{"formula": "Cu6SeS5", "sg": "P3m1", "xc": "r²SCAN+SOC", "calculated energy band gap [eV]": 0.00}
{"formula": "ordered Sc0.8Al0.2N", "sg": "R-3m", "case": "+3% (0001) biaxial strain, out-of-plane dimension fixed", "xc": "LDA", "calculated energy band gap [eV]": 0.00}